Computed values

Formula & System & Method & Remark & Average energy change of the reaction per molecule [eV] & Reaction energy for returning the most weakly bound molecule to the layer [eV] \\
\hline
Mo native oxide, modeled as a-MoO3 with 4.1 OH/nm² & full inhibitor layer of trimethoxy(propyl)silane (bound by Si(nPr)(OMe)3 → SiC5H13O2* + CH3O*), 1.46 nm² supercell, coverage of 1.4 molecules/nm² & HSE06-D3(BJ)//r²SCAN+rVV10 & r2SCAN+rVV10 missed its lab check on layers' densities and losses; not fully relaxed; one patch of a glass that a learned potential made; the reference surface relaxed to a lower form & -1.02 & -1.04 \\
pristine Mo(110) & full inhibitor layer of pyridine (bound by pyridine → C5H4N* + ½ H2), 1.54 nm² supercell, coverage of 4.6 molecules/nm² & r²SCAN+rVV10 & this method missed its lab check on layers' densities and losses & -1.91 & -1.05 \\
amorphous SiO2 surface with an OH density of 4.1 nm⁻² & full inhibitor layer of 1-hexyne (bound by BuCCH + H* → C6H11*), 1.45 nm² supercell, coverage of 3.4 molecules/nm² & ωB97M-V//r²SCAN+rVV10 & r2SCAN+rVV10 missed its lab check on layers' densities and losses; one patch of a glass that a learned potential made; the slab has a lower form; this layer may not form & -1.66 & -1.55 \\
pristine Ru(0001) & full inhibitor layer of iodoethane (bound by EtI → C2H4* + I* + ½ H2), 1.57 nm² supercell, coverage of 2.5 molecules/nm² & r²SCAN+rVV10 & this method missed its lab check on layers' densities and losses; the first product reacted further & -3.12 & -3.11 \\
bare (100) face of TiN & full inhibitor layer of butanoic acid (bound by nPrCOOH → C4H7O2* + ½ H2), 1.78 nm² supercell, coverage of 5.6 molecules/nm² & rev-vdW-DF2//r²SCAN+rVV10 & r2SCAN+rVV10 missed its lab check on layers' densities and losses; its electronic state is in doubt & -2.31 & -1.82 \\
pristine W(110) & full inhibitor layer of butyltrihydroxysilane (bound by Si(nBu)(OH)3 → SiC4H11O3* + ½ H2), 1.48 nm² supercell, coverage of 5.4 molecules/nm² & rev-vdW-DF2//r²SCAN+rVV10 & r2SCAN+rVV10 missed its lab check on layers' densities and losses; its electronic state is in doubt & -2.40 & -2.27 \\
amorphous Si3N4 with 4.3 NH2 and 4.3 NH per nm² & full inhibitor layer of hexanethiol (bound by HexSH → C6H13S* + H*, opening a bond of the surface), 1.16 nm² cell, 2.6 molecules per nm² & r²SCAN+rVV10 & this method missed its lab check on layers' densities and losses; one patch of a glass that a learned potential made; sensitive to the site; the slab has a lower form; this layer may not form & -1.15 & -0.67 \\
amorphous Al2O3 surface with an OH density of 7.2 nm⁻² & full inhibitor layer of pyrrole (bound by pyrrole + OH* → C4H4N* + H2O), 1.11 nm² supercell, coverage of 2.7 molecules/nm² & rev-vdW-DF2//r²SCAN+rVV10 & r2SCAN+rVV10 missed its lab check on layers' densities and losses; one patch of a glass that a learned potential made; sensitive to the site; the slab has a lower form; this layer may not form & 0.21 & 0.24 \\